Simulation summary

LiLa$_2$AuO$_2$Te$_2$ (P$\bar{4}$m2), neutral lanthanum-on-gold antisite defect ($\mathrm{La_{Au}}$), 32-atom cell, from the pure elements / r²SCAN / defect formation energy: -0.72 eV
lutetium aluminum niobium oxide (Lu$_2$AlNbO$_7$) (Cm), neutral oxygen-site vacancy ($\mathrm{V_{O}}$) (site 2 of 5), 33-atom cell, from the pure elements / HSE06 / defect formation energy: 6.53 eV
La2HfO5 (Cmcm), neutral La-on-Hf antisite, 48-atom cell, from the pure elements / PBEsol / defect formation energy: 3.38 eV
cesium osmium oxide (Cs$_3$OsO$_4$) (I4/mmm), neutral cesium-site vacancy ($\mathrm{V_{Cs}}$) (4-fold site), 32-atom cell, from the pure elements / r²SCAN (remark: doubtful: the cells may differ in a second way, such as a distortion that only some of them made, so their differences needn't come from the stated change) / defect formation energy: 1.07 eV
In$_5$GaAs$_2$Sb$_4$ (P1), neutral arsenic-on-antimony antisite defect ($\mathrm{As_{Sb}}$) (site 4 of 4), 36-atom cell, from the pure elements / PBEsol / defect formation energy: -0.18 eV
In$_6$GaPAs$_6$ (Imm2), neutral gallium-on-arsenic antisite defect ($\mathrm{Ga_{As}}$) (site 4 of 6), 28-atom cell, from the pure elements / r2SCAN+SOC (remark: doubtful: it includes the strain energy of another functional's geometry) / defect formation energy: 2.05 eV
Ga$_3$Al$_2$N$_2$P$_3$ (Cm), neutral gallium-site vacancy ($\mathrm{V_{Ga}}$) (site 1 of 3), 30-atom cell, from the pure elements / SevenNet-l3i5+D3(BJ) (machine-learned potential) / defect formation energy: 2.01 eV
Y$_2$ZnAl$_3$ intermetallic (Fmmm), neutral zinc-site vacancy ($\mathrm{V_{Zn}}$), 36-atom cell, from the pure elements / r²SCAN (remark: doubtful) / defect formation energy: 1.78 eV
strontium germanide (SrGe$_2$) (Pnma), neutral germanium-site vacancy ($\mathrm{V_{Ge}}$) (site 1 of 3), 24-atom cell, Ge-rich / HSE06 (remark: doubtful: the cells may be in different spin or electronic states, so their differences needn't come from the stated change) / defect formation energy: 1.43 eV
Ti$_4$C$_2$SbP (P$\bar{6}$m2), neutral antimony-on-phosphorus antisite defect ($\mathrm{Sb_{P}}$), 32-atom cell, from the pure elements / AM05 (remark: doubtful: it includes the strain energy of another functional's geometry) / defect formation energy: 1.91 eV
WPt6Zn (P4/mmm), neutral Pt-on-Zn antisite, 32-atom cell, from the pure elements / PBEsol / defect formation energy: 1.56 eV
ordered InP$_{0.5}$Sb$_{0.5}$ (Pm), neutral antimony self-interstitial ($\mathrm{Sb_{i}}$), 24-atom cell, from the pure elements / OFR2 (remark: doubtful: it includes the strain energy of another functional's geometry) / defect formation energy: 2.44 eV
TiNbMo$_6$ intermetallic (Amm2), neutral interstitial hydrogen ($\mathrm{H_{i}}$), 32-atom cell, from the pure elements / PBEsol / defect formation energy: -0.02 eV
tungsten chromium nitride (W$_3$Cr$_2$N$_5$) (P$\bar{6}$m2), neutral chromium-site vacancy ($\mathrm{V_{Cr}}$), 40-atom cell, from the pure elements / PBEsol / defect formation energy: 0.88 eV
titanium vanadium carbide (Ti$_3$VC$_3$) (Cmcm), neutral titanium-site vacancy ($\mathrm{v_{Ti}}$) (site 2 of 2), 28-atom cell, from the pure elements / PBEsol / defect formation energy: 7.22 eV
K$_2$CdSn intermetallic (Cmcm), neutral cadmium self-interstitial ($\mathrm{Cd_{i}}$), 32-atom cell, from the pure elements / PBEsol / defect formation energy: 1.01 eV